First-principles data

crystal; space group; theory; remark; result
MgMo2O4; Fd-3m; Boltzmann equation in r2SCAN+U; without scattering by spins; "κ_L,max/κ_L,min at 300 K from the r²SCAN+U phonon BTE 1.00; κ_lat along the lowest-conductivity axis (T = 300 K, BTE, r²SCAN+U) 30.11 W/(m K); r2SCAN+U BTE lattice thermal conductivity κ_lat at 300 K, averaged over x, y and z 30.11 W/(m K); average κ_lat (r2SCAN+U, 300 K, grain size 20 nm) 5.99 W/(m K)"
YMg30NiO32; P4/mmm; Boltzmann equation in r2SCAN+U; without scattering by spins; "κ_L,max/κ_L,min at 300 K from the r²SCAN+U phonon BTE 1.09; smallest eigenvalue of the κ_lat tensor (r2SCAN+U, T = 300 K) 15.2 W/(m K); r2SCAN+U BTE lattice thermal conductivity κ_lat at 300 K, averaged over x, y and z 15.70 W/(m K)"
double perovskite Sr2CuTeO6; -; Boltzmann equation in r2SCAN+U; without scattering by spins; "κ_L,max/κ_L,min at 300 K from the r²SCAN+U phonon BTE 1.28; κ_lat along the lowest-conductivity axis (T = 300 K, BTE, r²SCAN+U) 2.41 W/(m K); r2SCAN+U BTE lattice thermal conductivity κ_lat at 300 K, averaged over x, y and z 2.85 W/(m K); average κ_lat (r2SCAN+U, 300 K, grain size 50 nm) 2.1 W/(m K)"
ZnCrP2O7; P-1; Boltzmann equation in r2SCAN+U; without scattering by spins; "κ_L,max/κ_L,min at 300 K from the r²SCAN+U phonon BTE 2.04; κ_lat along the lowest-conductivity axis (T = 300 K, BTE, r²SCAN+U) 1.68 W/(m K); r2SCAN+U BTE lattice thermal conductivity κ_lat at 300 K, averaged over x, y and z 2.76 W/(m K); average κ_lat (r2SCAN+U, 300 K, grain size 50 nm) 2.1 W/(m K)"
ZnNi4O5; C2/m; Boltzmann equation in r2SCAN+U; without scattering by spins; "κ_L,max/κ_L,min at 300 K from the r²SCAN+U phonon BTE 1.50; κ_lat along the lowest-conductivity axis (T = 300 K, BTE, r²SCAN+U) 15.21 W/(m K); r2SCAN+U BTE lattice thermal conductivity κ_lat at 300 K, averaged over x, y and z 19.30 W/(m K)"
weberite-type Ba2U2O7; -; Boltzmann equation in r2SCAN+U; without scattering by spins; "κ_L,max/κ_L,min at 300 K from the r²SCAN+U phonon BTE 1.08; κ_lat along the lowest-conductivity axis (T = 300 K, BTE, r²SCAN+U) 1.58 W/(m K); average lattice thermal conductivity at 300 K (r2SCAN+U) 1.64 W/(m K)"
LiVF3; R3c; Boltzmann equation in r2SCAN+U; without scattering by spins; "κ_L,max/κ_L,min at 300 K from the r²SCAN+U phonon BTE 1.10; κ_lat along the lowest-conductivity axis (T = 300 K, BTE, r²SCAN+U) 3.40 W/(m K); average lattice thermal conductivity at 300 K (r2SCAN+U) 3.51 W/(m K)"
SrCoGe2O6; C2/c; Boltzmann equation in r2SCAN+U; without scattering by spins; "κ_L,max/κ_L,min at 300 K from the r²SCAN+U phonon BTE 1.36; smallest eigenvalue of the κ_lat tensor (r2SCAN+U, T = 300 K) 4.17 W/(m K); r2SCAN+U BTE lattice thermal conductivity κ_lat at 300 K, averaged over x, y and z 4.92 W/(m K)"
La2Ni2O5; C2/c; Boltzmann equation in r2SCAN+U; without scattering by spins; "κ_L,max/κ_L,min at 300 K from the r²SCAN+U phonon BTE 1.39; κ_lat along the lowest-conductivity axis (T = 300 K, BTE, r²SCAN+U) 2.41 W/(m K); r2SCAN+U BTE lattice thermal conductivity κ_lat at 300 K, averaged over x, y and z 2.90 W/(m K); average κ_lat (r2SCAN+U, 300 K, grain size 50 nm) 2.0 W/(m K)"
NiMn2V3(AsO4)6; R3; Boltzmann equation in r2SCAN+U; without scattering by spins; "κ_L,max/κ_L,min at 300 K from the r²SCAN+U phonon BTE 1.15; κ_lat along the lowest-conductivity axis (T = 300 K, BTE, r²SCAN+U) 1.91 W/(m K); average lattice thermal conductivity at 300 K (r2SCAN+U) 2.01 W/(m K)"
Ca30FeVO32; P4/mmm; Boltzmann equation in r2SCAN+U; without scattering by spins; "κ_L,max/κ_L,min at 300 K from the r²SCAN+U phonon BTE 1.04; smallest eigenvalue of the κ_lat tensor (r2SCAN+U, T = 300 K) 12.5 W/(m K); r2SCAN+U BTE lattice thermal conductivity κ_lat at 300 K, averaged over x, y and z 12.67 W/(m K)"
Fe7O4(PO4)4; P-1; Boltzmann equation in r2SCAN+U; without scattering by spins; "κ_L,max/κ_L,min at 300 K from the r²SCAN+U phonon BTE 1.78; κ_lat along the lowest-conductivity axis (T = 300 K, BTE, r²SCAN+U) 2.12 W/(m K); average lattice thermal conductivity at 300 K (r2SCAN+U) 2.97 W/(m K)"
CoCr2O4 spinel; -; Boltzmann equation in r2SCAN+U; without scattering by spins; "κ_L,max/κ_L,min at 300 K from the r²SCAN+U phonon BTE 1.00; κ_lat along the lowest-conductivity axis (T = 300 K, BTE, r²SCAN+U) 54.14 W/(m K); average lattice thermal conductivity at 300 K (r2SCAN+U) 54.14 W/(m K)"
Cr2F5; C2/c; Boltzmann equation in r2SCAN+U; without scattering by spins; "κ_L,max/κ_L,min at 300 K from the r²SCAN+U phonon BTE 2.36; κ_lat along the lowest-conductivity axis (T = 300 K, BTE, r²SCAN+U) 2.18 W/(m K); r2SCAN+U BTE lattice thermal conductivity κ_lat at 300 K, averaged over x, y and z 3.95 W/(m K)"
Li2NiF4; Imma; Boltzmann equation in r2SCAN+U; without scattering by spins; "κ_L,max/κ_L,min at 300 K from the r²SCAN+U phonon BTE 1.90; κ_lat along the lowest-conductivity axis (T = 300 K, BTE, r²SCAN+U) 5.13 W/(m K); average lattice thermal conductivity at 300 K (r2SCAN+U) 6.85 W/(m K)"
Cu7V6O19; P-1; Boltzmann equation in r2SCAN+U; without scattering by spins; "κ_L,max/κ_L,min at 300 K from the r²SCAN+U phonon BTE 1.42; κ_lat along the lowest-conductivity axis (T = 300 K, BTE, r²SCAN+U) 1.78 W/(m K); average lattice thermal conductivity at 300 K (r2SCAN+U) 2.08 W/(m K)"
brownmillerite-type Ca2Cr2O5; -; Boltzmann equation in r2SCAN+U; without scattering by spins; "κ_L,max/κ_L,min at 300 K from the r²SCAN+U phonon BTE 1.11; κ_lat along the lowest-conductivity axis (T = 300 K, BTE, r²SCAN+U) 3.55 W/(m K); r2SCAN+U BTE lattice thermal conductivity κ_lat at 300 K, averaged over x, y and z 3.69 W/(m K); average κ_lat (r2SCAN+U, 300 K, grain size 50 nm) 2.7 W/(m K)"
V2SiO5; Fddd; Boltzmann equation in r2SCAN+U; without scattering by spins; "κ_L,max/κ_L,min at 300 K from the r²SCAN+U phonon BTE 2.48; κ_lat along the lowest-conductivity axis (T = 300 K, BTE, r²SCAN+U) 6.85 W/(m K); r2SCAN+U BTE lattice thermal conductivity κ_lat at 300 K, averaged over x, y and z 13.23 W/(m K); average κ_lat (r2SCAN+U, 300 K, grain size 50 nm) 8.4 W/(m K)"
Ca2CuO3; Immm; Boltzmann equation in r2SCAN+U; without scattering by spins; "κ_L,max/κ_L,min at 300 K from the r²SCAN+U phonon BTE 1.30; κ_lat along the lowest-conductivity axis (T = 300 K, BTE, r²SCAN+U) 8.74 W/(m K); average lattice thermal conductivity at 300 K (r2SCAN+U) 9.70 W/(m K)"